First-principles data

A neutral Sn antisite on the Bi site in BiSnBa2O6 in Fm-3m (40-atom supercell, referenced to the pure elements) was studied in HSE06 (remark: doubtful: it includes the strain energy of another functional's geometry), where its defect formation enthalpy ΔHf equals -2.4 eV.
Ti5Te4 in I4/m was studied in r²SCAN+SOC (remark: doubtful: it includes the strain energy of another functional's geometry), where its formation enthalpy equals -0.8 eV per atom.
Within r2SCAN, the (100) surface of Ni2MoSi2 in P4/mbm (10.1 Å thick) is found to have an average nearest-neighbor distance ⟨dNN⟩ of 2.369 Å, a separation of the film's two opposite outermost atomic planes of 8.815 Å and a minimum interatomic distance of 2.258 Å.
FeSN in Pmn21 was studied in rVV10, where its net magnetization equals 0.3 Bohr magnetons per atom.
The (110) surface of RuPtNiAl3 in P4mm (4.3 Å film) was studied in PBEsol, where its electronic density of states near the Fermi level (within about 0.2 eV) equals 0.730 states/eV per atom.
Within LDA, Cu8AuPd5 in Amm2 (remark: doubtful: it includes the strain energy of another functional's geometry) is found to have an energy relative to the composition-weighted average of Au3Cu4 and Pd3Cu4 in their I4/mmm forms of -11.13 meV atom⁻¹.
Within HSE03+SOC, the (010) surface of CsRbIn2O2 in Cm (5.3 Å film) (remark: doubtful: the cells may differ in a second way, such as a distortion that only some of them made, so their differences needn't come from the stated change) is found to have a calculated min. direct gap of 0.993 eV.
CuAl2-type In2Ag was studied in HISS, where its electronic density of states near the Fermi level (within about 0.4 eV) equals 0.323 states/eV per atom.
Al4AgNi7Ti4 in P-43m was studied in SevenNet-0 (machine-learned potential), where its average volume per atom equals 13 Å³ per atom.
Within PET-OMat-S (machine-learned potential), Y5LaP2As4 in C2/m is found to have a bulk modulus B0 of 74 GPa.
Pt7Ag2 in P-31m was studied in PBEsol, where its electronic density of states near the Fermi level (within about 0.4 eV) equals 1.112 states/eV per atom.
Within DD-RSH-CAM, Ni substituting for Ge in CaGeO3 perovskite in Pnma (1 in 8) is found to have a calculated largest spacing between adjacent energy levels near the Fermi level of 4.449 eV and a calculated electronic gap between occupied and empty levels of 4.449 eV.
The (11-20) surface of lanthanum scandate in P-6m2 (8.9 Å thick) was studied in LDA, where its electron affinity equals 4.4 eV.
Within PBEsol, the (101) surface of Cu4Au5Ge in P4/mmm (9.2 Å thick) is found to have a surface energy γ of 1.3 J/m2.
Within PBEsol, Sb substituting for Bi in cubic K3Bi in Fm-3m (1 in 8) is found to have a calculated largest spacing between adjacent energy levels near the Fermi level of 0.318 eV and a calculated electronic gap between occupied and empty levels of 0.318 eV.
B6P5N in P-62m was studied in MGGAC, where its conduction-band effective mass equals 0.29 m₀.
Within r²SCAN+rVV10, a Ga dopant on an In site in wurtzite indium(III) arsenide in P63mc (1 out of 18) is found to have a substitutional energy of 0.0 eV.
The (100) surface of GaPd2BaSb in P4/nmm (6.9 Å thick) was studied in LDA, where its electronic density of states near the Fermi level (within about 0.2 eV) equals 0.798 states/eV per atom.
Within r2SCAN, the (11-20) surface of ZnLiNaTe2 in P3m1 (13.3 Å thick) is found to have a surface energy γ of 0.3 J/m2.
Within r²SCAN+rVV10, WTlOBr4 in C2/m is found to have a unit-cell parameter a of 12.99 Å, a unit-cell parameter b of 3.794 Å, a cell parameter along the c axis of 7.782 Å, a mass per unit volume of 6.600 g/cm3, an average nearest-neighbor distance ⟨dNN⟩ of 2.453 Å and a mean separation ⟨d⟩ between thallium and its 8 closest neighbors of 3.340 Å.
The (001) surface of SnIn in Pmmn (13.4 Å thick) was studied in HSE06, where its electronic density of states near the Fermi level (within about 0.2 eV) equals 0.324 states/eV per atom.
Within r2SCAN, Au3TaS4 in P-43m is found to have a directionally averaged hole effective mass (harmonic mean) of 0.515 m₀, a G_VRH of 18.53 GPa, a modulus of elasticity (Hill average) of 47.66 GPa, a C11 of 76.48 GPa, a C12 of 17.48 GPa and a C44 of 13.45 GPa.
iron disilicide in P4/mmm was studied in PBEsol+SOC, where its electronic density of states near the Fermi level (within about 0.4 eV) equals 0.406 states/eV per atom.
Co2Cr2V3Nb in I4mm was studied in r2SCAN (remark: doubtful), where its net magnetization equals 0.3 Bohr magnetons per atom.